Computed values

[r2SCAN+rVV10] AgGaTeSe (space group I212121): cell volume per atom = 27.2 Å3/atom